Calculated properties

r²SCAN gives PbHg$_{2}$S$_{3}$ in #164 a density of 8.571 g/cm^3, a mean nearest-neighbour (NN) spacing of 2.812 Å, a lattice parameter a of 4.025 Å, a unit-cell edge length c of 9.730 Å and a mean distance d$_{avg}$ of the 6 nearest atoms from the Hg site of 2.790 Å.

rev-vdW-DF2 predicts that YLaO$_{3}$ in #148 ((11$\bar{2}$0) biaxial strain, ε = +0.75%) has a calculated band gap of 4.01 eV.